| crystal | symmetry | case | method | remark | result | experimental value |
|---|---|---|---|---|---|---|
| YSrBS4 | P2_1/m | substitutional germanium impurity at the boron site (Ge_B), 1 of 4 replaced | HSE06 hybrid DFT | - | theoretical maximum gap around the Fermi energy 2.271 eV; theoretical occupied-unoccupied gap 0.000 eV | - |
| wurtzite CdSe | P6_3mc | substitutional copper impurity at the cadmium site (Cu_Cd), 1 of 18 replaced | r2SCAN50 | - | theoretical maximum gap around the Fermi energy 2.340 eV; theoretical occupied-unoccupied gap 0.000 eV; cell spin magnetic moment 1 Bohr magnetons; maximum local spin moment 0.232 Bohr magnetons | undoped CdSe (P63mc): band gap = 1.74 eV (300 K) |
| In2MgSe4 | I-4 | - | evGW@r2SCAN | - | theoretical maximum gap around the Fermi energy 2.799 eV; theoretical occupied-unoccupied gap 2.799 eV | - |
| Sr2OI2 | Ibam | substitutional bromine impurity at the iodine site (Br_I), 1 of 12 replaced | r2SCAN meta-GGA | - | theoretical maximum gap around the Fermi energy 3.862 eV; theoretical occupied-unoccupied gap 3.862 eV | - |
| ZnCd3S2Se2 | Amm2 | neutral sulfur vacancy (V_S) (4-fold site), periodic cell with 32 atoms | sX-LDA | - | theoretical maximum gap around the Fermi energy 1.065 eV; theoretical occupied-unoccupied gap 1.065 eV | - |
| ZrSSe | Pmn2_1 | - | DFT-LDA | - | theoretical maximum gap around the Fermi energy 0.597 eV; theoretical occupied-unoccupied gap 0.597 eV | ZrSSe (P-3m1): band gap = 1.46 eV (single crystal, n-type, approximate) |
| ZnC4H2O4 | C2/c | substitutional phosphorus impurity at the carbon site (P_C) (next to 1 H), 4.17% P substitution | HISS | doubtful | theoretical maximum gap around the Fermi energy 2.978 eV | - |
| La2RbCsO4 | P-6m2 | - | r2SCAN meta-GGA | - | theoretical maximum gap around the Fermi energy 3.533 eV; theoretical occupied-unoccupied gap 3.533 eV | - |
| BiAgSrSe3 | P2_1/m | substitutional antimony impurity at the bismuth site (Sb_Bi), 1 of 4 replaced | AM05 | - | theoretical maximum gap around the Fermi energy 0.720 eV; theoretical occupied-unoccupied gap 0.720 eV | - |
| Sc3AlO6 | Cmc21 | - | HSE06 hybrid DFT | - | theoretical maximum gap around the Fermi energy 6.053 eV; theoretical occupied-unoccupied gap 6.053 eV | - |
| SiGe3N4O2 | P1 | neutral nitrogen vacancy (V_N) (site 4 of 4), periodic cell with 30 atoms | mBJ | doubtful | theoretical maximum gap around the Fermi energy 1.656 eV | - |
| InSc5N6 | Pmmm | neutral interstitial nitrogen (N_i), periodic cell with 48 atoms | HSE06 hybrid DFT | - | theoretical maximum gap around the Fermi energy 1.262 eV; theoretical occupied-unoccupied gap 1.262 eV; cell spin magnetic moment 1 Bohr magnetons; maximum local spin moment 0.204 Bohr magnetons | - |